Calculated properties

We ran GGA-PBEsol on RuAsTe in P21/c and found that its formation energy is -0.4 eV/atom.
When a (112̄0) slab of In₄N₃As in P3m1 (9.2 Å thick film) is calculated with HISS, the electron affinity is 4.5 eV.
When Mg2Rh2Zn in P4/mbm is calculated with r²SCAN, the atomic volume is 16 Å³ per atom.
When a (111) slab of Ca₆Mg₂O in Fm3̄m (5.8 Å thick film) is calculated with r²SCAN, the mean NN distance is 2.686 Å, the film thickness (nucleus to nucleus) is 2.805 Å and the minimum nearest-neighbour distance is 2.454 Å.
When a (101) slab of Nb₂Co₂In in P4/mbm (8.4 Å thick film) is calculated with MACE-MPA-0 (machine-learned potential), the surface energy σ is 2.0 J/m^2.
We ran GGA-PBEsol on a (001) slab of Mn₂CuAs₂O₈ in P1̄ (6.2 Å thick film) and found that its surface energy σ is 0.4 J/m^2.
We ran r²SCAN+rVV10 on a P dopant on a S site (next to 3 Cd and 1 Hg) in Cd₃Hg₂Zn₂S₇ in R3m (dopant: P, 3.57%) (remark: doubtful: the moment doesn't fit the electron count, so bands are partly filled on this k-mesh) and found that its net magnetic moment of the simulation cell (spin only) is 0.561 μ_B and its largest atomic spin magnetic moment is 0.166 μ_B.
We ran GGA-PBEsol on a (010) slab of sodium nickel dioxide in Pmmn (6.8 Å thick film) (remark: doubtful) and found that its electron affinity is 3.8 eV.
When the (001) surface of IrSiTe in P21/c (11.6 Å film) is calculated with WC, the electron work function is 4.8 eV.
When BaSrRhGe in R3m is calculated with r²SCAN+SOC, the density of states N(E) averaged over approximately E_F ± 0.2 eV is 0.995 states/eV per atom.
We ran HSE12s+SOC on a (112̄0) slab of ordered ZnS₀.₇₅Te₀.₂₅ in R3m (3.9 Å thick film) and found that its ionization potential (IP) is 6.6 eV.
We ran r²SCAN on a Sc dopant on a Hf site in HfNbWC₃ in P3m1 (1 of 4 replaced) and found that its density of states N(E) averaged over approximately E_F ± 0.4 eV is 0.261 states/eV per atom.
When neutral antisite Sc on the Ni sublattice in Sc₂NiZn₃ in R3̄m (relative to the pure elements, supercell of 24 atoms) is calculated with TM (remark: doubtful: it includes the strain energy of another functional's geometry), the E_f is 1.0 eV.
We ran GGA-PBEsol on Cd substituting for Sc in Sc2Mn2O7 in Fd-3m (1 in 8) and found that its substitution energy is 7.3 eV.
We ran r²SCAN on tiemannite (mercury(II) selenide) and found that its unit-cell edge length a is 6.183 Å, its calculated density is 7.855 g/cm³, its mean NN distance is 2.677 Å and its average nearest-neighbor distance around Hg (CN = 4) is 2.677 Å. When it is measured, a = 6.09 Å (cubic) and the density is 8.3 g/cm³ (tiemannite).
We ran GGA-PBEsol on Bi substituting for Te (site 1 of 2) in CdZn5S4Te2 in P3m1 (1 in 8) (remark: doubtful: the moment doesn't fit the electron count, so bands are partly filled on this k-mesh) and found that its net magnetic moment of the simulation cell (spin only) is 0.683 μ_B and its largest atomic spin magnetic moment is 0.137 μ_B.